At the rev-vdW-DF2 level, loss of one N(CH3)2 ligand from adsorbed Ti(N(CH3)2)4 to give adsorbed Ti(N(CH3)2)3 and adsorbed N(CH3)2 on Si-terminated TiSi2(111) in the C54 structure, carrying 13.2 H per nm² (1.82 nm² of surface per periodic cell) (remark: the layer has a lower arrangement that the search missed; the surface itself rearranges; counts from the reactant's rearranged layer; the top may be too high, as its layer is in a higher form than the reactant's; the search may have missed a lower arrangement of the layer; may include a further rebuilding of the surface) shows a Ti-N distance in the transition state (breaking bond) of 3.35 Å, a magnitude of the transition state's imaginary frequency (rigid slab) of 55 cm-1, a net Bader charge on the adsorbate in the transition state of -0.56 e and a zero-point correction to the forward barrier of 0.06 eV.